DFT results

[DFT (r2SCAN)] SrPd2Ga2 (#139): calculated density = 7.25 g cm⁻³, energy relative to competing phases = 33 meV per atom, cohesive energy of the solid = 3.87 eV per atom, N(EF) = 0.51 per eV per atom
[DFT (PBE)] B7PO12 (#1): calculated density = 0.84 g cm⁻³, energy relative to competing phases = 31 meV per atom, cohesive energy of the solid = 6.51 eV per atom
[DFT (r2SCAN)] Mn(NH3)S (#11): calculated density = 2.12 g cm⁻³, energy relative to competing phases = -7 meV per atom, cohesive energy of the solid = 3.60 eV per atom
[r2SCAN+U] Bi2CoO6 (#162): calculated density = 8.30 g cm⁻³
[r2SCAN+rVV10] KAgTe (#194): calculated density = 4.95 g cm⁻³, cohesive energy of the solid = 2.94 eV per atom
[r2SCAN+U] Na3Fe2O5 (#1): calculated density = 4.03 g cm⁻³
[DFT (r2SCAN)] Cs2RbHgF5 (#26): calculated density = 5.16 g cm⁻³, energy relative to competing phases = 27 meV per atom, cohesive energy of the solid = 3.26 eV per atom
[r2SCAN+U+rVV10] WF3 (C2/m): calculated density = 7.41 g cm⁻³, energy relative to competing phases = 111 meV per atom
[r2SCAN+U] Li5Mn3O8 (#10): calculated density = 4.00 g cm⁻³, energy relative to competing phases = 43 meV per atom
[DFT (r2SCAN)] 2H-LiNbSe2: calculated density = 5.87 g cm⁻³, cohesive energy of the solid = 4.51 eV per atom
[DFT (r2SCAN)] stannite Cu2FeSnS4: calculated density = 4.53 g cm⁻³, energy relative to competing phases = 20 meV per atom, cohesive energy of the solid = 3.92 eV per atom; vs experiment: density 4.47 g/cm³ (stannite, from X-ray cell)
[DFT (r2SCAN)] NaTi2O4 (Fd-3m): calculated density = 3.77 g cm⁻³, energy relative to competing phases = 38 meV per atom, cohesive energy of the solid = 6.11 eV per atom, N(EF) = 0.24 per eV per atom
[DFT (PBE)] cubic perovskite CsCaH3: calculated density = 2.96 g cm⁻³, cohesive energy of the solid = 2.28 eV per atom
[DFT (r2SCAN)] Ce2Co5P3 (#99): calculated density = 7.67 g cm⁻³, cohesive energy of the solid = 4.95 eV per atom, N(EF) = 0.707 per eV per atom
[r2SCAN+rVV10] Na2LiDyCl6 (R3): calculated density = 3.00 g cm⁻³, energy relative to competing phases = 13 meV per atom
[r2SCAN+rVV10] K2NaSb (P63/mmc): calculated density = 2.51 g cm⁻³, energy relative to competing phases = -12 meV per atom, cohesive energy of the solid = 2.02 eV per atom